{"formula": "CoTe", "sg": "P6_3/mmc, #194", "xc": "PBEsol", "remark": "doubtful", "intraband plasma frequency ωp (E ∥ ab) [eV]": 4.769}
{"formula": "Zr2HfC3", "sg": "P-3m1", "case": "on the lattice of Zr2TiC3", "xc": "PBEsol", "remark": "doubtful", "intraband plasma frequency ωp (E ∥ ab) [eV]": 3.322}
{"formula": "WC-type AsTa", "xc": "rev-vdW-DF2", "remark": "doubtful", "intraband plasma frequency ωp (E ∥ ab) [eV]": 1.542}